Q: What does HSE06@PBE give for GeSiN2O (space group #8)?
A: The computed band gap is 4.93 eV.

Task: estimate the PBE+U result for Cu9GdLi2 (space group #127).
Answer: net moment 0.00 μB per atom

Q: What does GGA-PBEsol give for a two-dimensional crystal of Ga6Se5S?
A: The mean electron mass is 0.18 electron masses.

Task: estimate the r²SCAN result for SbNb2VO10 (space group Pm).
Answer: computed band gap 0.85 eV

Q: What does GGA-PBE give for BePbS2 (space group P4/mmm)?
A: The computed band gap is 0.00 eV.

Task: estimate the r²SCAN result for ordered Sn0.5Si0.5O2 (space group #69) (at 6 GPa).
Answer: computed smallest direct gap 3.304 eV

Task: estimate the r²SCAN result for Ge3N4 (space group #220) (remark: doubtful: it includes the strain energy of another functional's geometry).
Answer: energy of formation -0.09 eV per atom
Measurements on Ge3N4 (phase not stated) find a formation enthalpy of -15.1 kcal/mol (298 K).

Q: What does SevenNet-0 (machine-learned potential) give for GaInSb2 (space group C2/m) (remark: without LO-TO splitting)?
A: The top optical phonon is 108 cm⁻¹.